Computed values

According to HSE06 on r2SCAN geometries, the recoil ejection of Si2Br5 from the surface of bromine-modified silicon (100) (starting surface: clean, p(2×2) asymmetric dimers, amount added: 13.5 atoms/nm²) (Si2Br5 recoiling as a unit along the outward normal, bound to the surface by 1 Si–Si bond, its Si initially 3.48 Å below the uppermost atom, 1.18 nm² supercell at 0 K) (remark: the same calculation in r2SCAN missed its lab check on differences between elements' cohesive energies) has a frozen-atom removal energy (to take neutral Si2Br5 far away with every atom frozen) of 1.95 eV.